DFT results

A (010) slab of NbW in Cmmm, orthorhombic (film 20.5 angstroms in thickness) was studied in DFT (PBE), where its ⟨d$_{NN}$⟩ equals 2.769 Å, its z$_{max}$ − z$_{min}$ of the slab's atomic positions equals 18.29 Å and its shortest interatomic distance equals 2.681 Å.
A (010) slab of Ge$_{2}$SiN$_{4}$ in P2$_{1}$/m, monoclinic (film 4.6 angstroms in thickness) was studied in DFT (PBE), where its ⟨d$_{NN}$⟩ equals 1.743 Å, its z$_{max}$ − z$_{min}$ of the slab's atomic positions equals 3.736 Å and its shortest interatomic distance equals 1.629 Å.
A (110) slab of MnCoPd$_{2}$ in Pmmm, orthorhombic (film 8.9 angstroms in thickness) was studied in DFT (PBE), where its ⟨d$_{NN}$⟩ equals 2.568 Å, its z$_{max}$ − z$_{min}$ of the slab's atomic positions equals 6.788 Å and its shortest interatomic distance equals 2.401 Å.
Within DFT (PBE), a (010) slab of Fe$_{4}$Ni in Fmmm, orthorhombic (film 8.0 angstroms in thickness) is found to have a ⟨d$_{NN}$⟩ of 2.443 Å, a z$_{max}$ − z$_{min}$ of the slab's atomic positions of 5.989 Å and a shortest interatomic distance of 2.408 Å.
A (110) slab of Co$_{2}$Ag in I4/mmm, tetragonal (film 3.8 angstroms in thickness) was studied in DFT (PBEsol), where its ⟨d$_{NN}$⟩ equals 2.377 Å, its z$_{max}$ − z$_{min}$ of the slab's atomic positions equals 2.068 Å and its shortest interatomic distance equals 2.200 Å.
Within DFT (PBE), the (0001) surface of α-quartz GeO2 in P3221 (5.8 Å film) is found to have a ⟨d$_{NN}$⟩ of 1.711 Å, a z$_{max}$ − z$_{min}$ of the slab's atomic positions of 5.107 Å and a shortest interatomic distance of 1.639 Å.
The (010) surface of α-Bi2O3 in P21/c (8.1 Å film) was studied in DFT (r2SCAN), where its ⟨d$_{NN}$⟩ equals 2.110 Å, its z$_{max}$ − z$_{min}$ of the slab's atomic positions equals 7.200 Å and its shortest interatomic distance equals 2.084 Å.
Within DFT (PBEsol), the (001) surface of C54 TiSi2 in Fddd (8.5 Å film) is found to have a ⟨d$_{NN}$⟩ of 2.500 Å, a z$_{max}$ − z$_{min}$ of the slab's atomic positions of 6.390 Å and a shortest interatomic distance of 2.475 Å.
A (110) slab of W (film 11.3 angstroms in thickness) was studied in DFT (PBE), where its ⟨d$_{NN}$⟩ equals 2.706 Å, its z$_{max}$ − z$_{min}$ of the slab's atomic positions equals 8.862 Å and its shortest interatomic distance equals 2.693 Å.
Within PBE+D3(BJ), an ultrathin sheet of ordered GaTe$_{0.5}$Se$_{0.5}$ in P3m1, trigonal (3-layer-thick film) is found to have a ⟨d$_{NN}$⟩ of 2.512 Å, a vertical height h between the lowest and highest atoms of 21.06 Å and a mean layer spacing of 8.085 Å.
Within DFT (PBEsol), a (100) slab of RuAsN in Pmn2$_{1}$, orthorhombic (film 8.5 angstroms in thickness) is found to have a ⟨d$_{NN}$⟩ of 1.941 Å, a z$_{max}$ − z$_{min}$ of the slab's atomic positions of 7.291 Å and a shortest interatomic distance of 1.884 Å.
A (11$\bar{2}$0) slab of delta-WN (film 7.1 angstroms in thickness) was studied in DFT (PBEsol), where its ⟨d$_{NN}$⟩ equals 2.124 Å, its z$_{max}$ − z$_{min}$ of the slab's atomic positions equals 5.551 Å and its shortest interatomic distance equals 2.085 Å.
A (10$\bar{1}$0) slab of TaN in P$\bar{6}$2m, hexagonal (film 7.5 angstroms in thickness) was studied in DFT (PBEsol), where its ⟨d$_{NN}$⟩ equals 2.078 Å, its z$_{max}$ − z$_{min}$ of the slab's atomic positions equals 5.591 Å and its shortest interatomic distance equals 2.044 Å.
Within DFT (PBEsol), a (010) slab of NbVO$_{5}$ in Cm, monoclinic (film 5.6 angstroms in thickness) is found to have a ⟨d$_{NN}$⟩ of 1.732 Å, a z$_{max}$ − z$_{min}$ of the slab's atomic positions of 4.973 Å and a shortest interatomic distance of 1.594 Å.
A (110) slab of zinc-blende GaBi in F$\bar{4}$3m, cubic (film 11.2 angstroms in thickness) was studied in DFT (PBEsol), where its ⟨d$_{NN}$⟩ equals 2.728 Å, its z$_{max}$ − z$_{min}$ of the slab's atomic positions equals 9.470 Å and its shortest interatomic distance equals 2.708 Å.
Within DFT (PBE), the (11-20) surface of MgCd2S2Se in P3m1 (8.4 Å film) is found to have a ⟨d$_{NN}$⟩ of 2.486 Å, a z$_{max}$ − z$_{min}$ of the slab's atomic positions of 6.753 Å and a shortest interatomic distance of 2.390 Å.
A (101) slab of IrCoSi$_{4}$ in P4/mmm, tetragonal (film 9.6 angstroms in thickness) was studied in DFT (PBE) (remark: doubtful: the cell's symmetry or starting geometry may have kept it from a lower structure), where its ⟨d$_{NN}$⟩ equals 2.329 Å, its z$_{max}$ − z$_{min}$ of the slab's atomic positions equals 7.856 Å and its shortest interatomic distance equals 2.273 Å.
A (11$\bar{2}$0) slab of Al$_{2}$GaP$_{2}$As in P3m1, trigonal (film 5.9 angstroms in thickness) was studied in DFT (PBEsol), where its ⟨d$_{NN}$⟩ equals 2.358 Å, its z$_{max}$ − z$_{min}$ of the slab's atomic positions equals 4.530 Å and its shortest interatomic distance equals 2.320 Å.
An ultrathin sheet of BiInSe$_{3}$ in C2/m, monoclinic (1 layer thick) was studied in PBE+D3(BJ), where its ⟨d$_{NN}$⟩ equals 2.771 Å, its vertical height h between the lowest and highest atoms equals 6.795 Å, its cell parameter a equals 4.027 Å and its b lattice parameter equals 7.010 Å.
A (100) slab of α-cristobalite-like CO$_{2}$ in P4$_{1}$2$_{1}$2, tetragonal (film 8.2 angstroms in thickness) was studied in DFT (PBE), where its ⟨d$_{NN}$⟩ equals 1.311 Å, its z$_{max}$ − z$_{min}$ of the slab's atomic positions equals 9.100 Å and its shortest interatomic distance equals 1.186 Å.
An ultrathin sheet of 4H-CdI$_{2}$ in P6$_{3}$mc, hexagonal (3-layer-thick film) was studied in PBE+D3(BJ), where its ⟨d$_{NN}$⟩ equals 2.999 Å, its vertical height h between the lowest and highest atoms equals 17.20 Å and its mean layer spacing equals 6.865 Å.
Within DFT (PBE), the (100) surface of Pd2GeSi in Pmn21 (7.0 Å film) is found to have a ⟨d$_{NN}$⟩ of 2.434 Å, a z$_{max}$ − z$_{min}$ of the slab's atomic positions of 5.197 Å and a shortest interatomic distance of 2.362 Å.
Within DFT (r2SCAN), a (100) slab of PdNiGe$_{2}$ in Pmn2$_{1}$, orthorhombic (film 7.0 angstroms in thickness) is found to have a ⟨d$_{NN}$⟩ of 2.366 Å, a z$_{max}$ − z$_{min}$ of the slab's atomic positions of 5.227 Å and a shortest interatomic distance of 2.286 Å.
The (11-20) surface of KTiPBr in R3m (5.7 Å film) was studied in DFT (PBEsol) (remark: doubtful: the cells may differ in a second way, such as a distortion that only some of them made, so their differences needn't come from the stated change), where its ⟨d$_{NN}$⟩ equals 2.592 Å, its z$_{max}$ − z$_{min}$ of the slab's atomic positions equals 5.525 Å and its shortest interatomic distance equals 2.305 Å.